Relaxed structures from a DFT study of these cases:
- interstitial Ar in Al (Fm-3m); Ar takes a site of Al and pushes that atom out
- a neutral Al vacancy in Al (Fm-3m)
- Ar trapped at a vacancy in Al (Fm-3m)
- Ar migration by the interstitial mechanism in Al (Fm-3m); at rest Ar takes a site of Al and pushes that atom out

They can include metastable forms, forms that only their symmetry keeps from distorting, and reference structures, such as a clean host or a free molecule. Many lattices were held, and may come from another functional. Learned potentials proposed many of the starting structures, and made any amorphous part.

A supercell (108 Al and 1 Ar atoms), relaxed in r2SCAN:
109
Lattice="0 0 11.9586 11.9586 0 0 0 11.9586 0" pbc="T T T"
Al 10.009 2.042 0.009
Al 9.991 5.993 0
Al 3.937 7.928 0.009
Al 11.945 7.947 0
Al 6.012 11.926 0.805
Al 9.996 0.011 1.994
Ar 4.048 1.932 2.001
Al 7.87 1.911 1.994
Al 0.048 1.99 1.994
Al 9.964 3.972 1.994
Al 1.919 4.059 1.994
Al 6.099 4.108 1.993
Al 3.989 5.931 1.994
Al 8.007 6.009 1.994
Al 11.944 5.994 1.994
Al 5.968 7.941 1.994
Al 2.008 7.974 1.994
Al 9.941 7.996 1.994
Al 11.929 9.931 1.994
Al 4.069 10.068 1.993
Al 7.877 10.061 1.993
Al 1.871 11.84 1.993
Al 6.01 11.928 3.195
Al 10.009 2.042 3.979
Al 11.943 4.018 4
Al 8.059 4.053 4.007
Al 1.962 5.995 4
Al 6.004 6.015 4.023
Al 9.992 5.994 3.988
Al 3.937 7.928 3.979
Al 11.944 7.946 3.988
Al 8.017 7.954 3.994
Al 1.927 9.878 4.007
Al 9.984 9.92 3.994
Al 11.923 11.934 4.023
Al 1.888 2.005 4.089
Al 3.974 4.091 4.089
Al 8.286 0.014 4.153
Al 6.1 2.286 4.207
Al 5.965 9.652 4.153
Al 3.693 11.838 4.206
Al 3.973 2.007 5.977
Al 8.033 2.026 6.042
Al 11.945 2.01 6.003
Al 1.971 4.008 6.011
Al 9.99 4.011 5.995
Al 3.969 5.993 6.003
Al 8.01 6 5.995
Al 11.951 5.987 5.995
Al 1.968 7.948 5.995
Al 9.979 7.959 5.992
Al 3.954 9.904 6.042
Al 8.003 9.935 6.024
Al 11.938 9.928 5.995
Al 5.989 11.949 5.966
Al 6.004 4.082 6.085
Al 5.987 7.903 6.07
Al 1.898 11.934 6.084
Al 10.035 11.951 6.07
Al 3.994 0 7.973
Al 1.995 2.006 7.973
Al 5.979 1.985 7.973
Al 9.988 2.011 7.974
Al -0.001 3.995 7.974
Al 3.974 3.984 7.973
Al 8.008 4.014 7.974
Al 1.984 5.98 7.974
Al 5.99 5.988 7.974
Al 9.978 5.989 7.974
Al 3.968 7.95 7.974
Al 8 7.962 7.974
Al 11.949 7.96 7.973
Al 1.966 9.93 7.974
Al 9.976 9.938 7.974
Al 5.987 9.969 7.974
Al 11.95 11.948 7.974
Al 7.969 11.951 7.974
Al 8.032 2.025 9.905
Al 11.945 2.01 9.944
Al 1.971 4.008 9.936
Al 6.003 4.081 9.864
Al 3.969 5.992 9.944
Al 5.987 7.903 9.877
Al 3.954 9.906 9.905
Al 8.003 9.935 9.923
Al 1.898 11.935 9.864
Al 10.035 11.951 9.877
Al 3.972 2.007 9.967
Al 9.99 4.011 9.952
Al 8.01 5.999 9.952
Al 11.951 5.987 9.953
Al 1.968 7.948 9.952
Al 9.979 7.959 9.955
Al 11.939 9.928 9.952
Al 5.989 11.949 9.984
Al 6.097 2.281 11.74
Al 3.698 11.841 11.741
Al 8.284 0.014 11.793
Al 5.965 9.654 11.793
Al 1.891 2.005 11.86
Al 11.943 4.017 11.947
Al 3.974 4.088 11.859
Al 8.057 4.051 11.94
Al 1.962 5.995 11.947
Al 6.004 6.015 11.924
Al 1.928 9.88 11.94
Al 11.923 11.934 11.923
Al 8.017 7.954 11.953
Al 9.984 9.921 11.953

A supercell (107 Al and 1 Ar atoms), relaxed in r2SCAN:
108
Lattice="0 0 11.9586 11.9586 0 0 0 11.9586 0" pbc="T T T"
Al 3.954 0 0.002
Al 9.87 2.093 0.003
Al 0 3.955 0
Al 4.007 4.006 -0.001
Al 7.951 4.008 0
Al 1.986 5.98 -0.001
Al 5.978 5.977 0
Al 4.01 7.949 0
Al 7.948 7.946 0
Al 0 8.008 -0.001
Al 2.096 9.863 0.001
Al 5.982 9.973 -0.001
Ar 11.949 11.935 0.007
Al 5.982 -0.001 1.986
Al 4.019 2.011 2.01
Al 7.94 2.011 2.011
Al 2.011 4.019 2.01
Al 5.979 3.995 2
Al 9.949 4.019 2.011
Al 0 5.98 1.986
Al 3.997 5.979 2
Al 7.963 5.978 2
Al 2.012 7.939 2.01
Al 9.947 7.939 2.011
Al 5.979 7.962 2.001
Al 4.021 9.948 2.01
Al 7.941 9.947 2.01
Al 2.094 0 2.094
Al 9.862 -0.001 2.096
Al 0.004 2.092 2.09
Al 0 9.859 2.099
Al 4.01 0 4.008
Al 7.948 -0.001 4.01
Al 11.957 0.001 3.952
Al 2.012 2.011 4.019
Al 5.979 2.001 3.996
Al 9.948 2.011 4.018
Al 0 4.008 4.007
Al 3.999 3.999 4
Al 7.958 3.999 3.999
Al 2 5.978 3.995
Al 5.979 5.979 3.995
Al 9.959 5.979 3.996
Al 0 7.946 4.01
Al 3.999 7.959 3.999
Al 7.959 7.958 3.999
Al 2.012 9.947 4.018
Al 9.947 9.947 4.018
Al 5.98 9.958 3.995
Al 1.986 -0.001 5.976
Al 5.978 0 5.98
Al 9.973 -0.001 5.978
Al 0 1.987 5.977
Al 3.996 2 5.98
Al 7.963 2 5.979
Al 2 3.994 5.98
Al 5.979 3.995 5.979
Al 9.959 3.995 5.979
Al 0.001 5.977 5.981
Al 3.997 5.979 5.979
Al 7.963 5.979 5.979
Al 2 7.963 5.979
Al 5.979 7.961 5.979
Al 9.959 7.962 5.98
Al 0 9.972 5.976
Al 3.997 9.958 5.979
Al 7.963 9.958 5.98
Al 7.95 -0.001 7.949
Al 2.009 2.009 7.94
Al 9.948 2.011 7.939
Al 0 7.949 7.949
Al 2.011 9.948 7.939
Al 9.948 9.948 7.94
Al 0 0 8.003
Al 4.007 0 7.951
Al 5.98 2 7.963
Al 0 4.006 7.951
Al 3.999 3.997 7.96
Al 7.96 3.999 7.958
Al 2 5.979 7.963
Al 5.979 5.979 7.962
Al 9.959 5.978 7.963
Al 3.998 7.96 7.96
Al 7.96 7.96 7.96
Al 5.978 9.958 7.963
Al 2.091 -0.001 9.869
Al 9.868 -0.001 9.862
Al 4.02 2.01 9.948
Al 7.943 2.01 9.948
Al 11.956 2.089 9.87
Al 2.009 4.018 9.948
Al 9.948 4.018 9.948
Al 2.011 7.94 9.947
Al 9.948 7.94 9.947
Al 0.004 9.864 9.861
Al 4.018 9.947 9.948
Al 7.94 9.947 9.947
Al 5.98 -0.001 9.972
Al 5.979 3.995 9.958
Al 0 5.98 9.972
Al 3.996 5.978 9.958
Al 7.963 5.978 9.958
Al 5.978 7.962 9.958
Al 8.009 0.001 11.957
Al 5.981 1.986 11.957
Al 2.088 2.088 11.955
Al 9.973 5.98 11.957
Al 9.86 9.858 11.957
